crystal	case	method	remark	activation energy of the vacancy hop relative to Cu's own (barrier difference less binding) [eV]
V on Cu's site in amorphous Cu50Zr50	mean over sites	RPBE on r²SCAN geometries	the same calculation in r2SCAN missed its lab check; a learned potential made the glass; only 1 site gave a value; sites were chosen for an easy hop of the host's atom	-0.38
substitutional Hf on the Cu site in amorphous Cu₅₀Ta₅₀	averaged over the different sites	PBEsol on r²SCAN geometries	the same calculation in r2SCAN missed its lab check; a learned potential made the glass; only 1 site gave a value; sites were chosen for an easy hop of the host's atom	-0.47
substitutional Ge on the Cu site in amorphous Cu₅₀Ta₅₀	averaged over the different sites	PBEsol on r²SCAN geometries	the same calculation in r2SCAN missed its lab check; a learned potential made the glass; only 1 site gave a value; sites were chosen for an easy hop of the host's atom	0.20